DFT results

LiHf$_3$NiPt$_2$AlSn$_2$ [Imm2, no. 44], neutral vacancy on the Ni sublattice (V$_{Ni}$) / PBEsol / total magnetic moment change ΔM upon vacancy formation: 0.00 μ_B
Ni19FeO20 [P-1], neutral Ni vacancy / r2SCAN+U / total magnetic moment change ΔM upon vacancy formation: 0.00 μ_B
Si$_3$C$_3$H$_4$ [Imm2, no. 44], neutral vacancy on the Si sublattice (V$_{Si}$) / r2SCAN / total magnetic moment change ΔM upon vacancy formation: 0.00 μ_B
Ca6Cd2As2S5 [R-3m], neutral S vacancy / r2SCAN / total magnetic moment change ΔM upon vacancy formation: 0.00 μ_B
LaAgSe [Pnma, no. 62], neutral vacancy on the Ag sublattice (V$_{Ag}$) / r2SCAN / total magnetic moment change ΔM upon vacancy formation: 0.00 μ_B
perovskite SrIrO3 [Pnma], neutral O vacancy / r2SCAN / total magnetic moment change ΔM upon vacancy formation: 0.05 μ_B
spinel Y$_2$CdS$_4$, neutral vacancy on the S sublattice (V$_{S}$) / r2SCAN / total magnetic moment change ΔM upon vacancy formation: 0.00 μ_B
Sr$_2$CoAlO$_6$ [Fm$\bar{3}$m, no. 225], neutral vacancy on the O sublattice (V$_{O}$) / r2SCAN / total magnetic moment change ΔM upon vacancy formation: 0.00 μ_B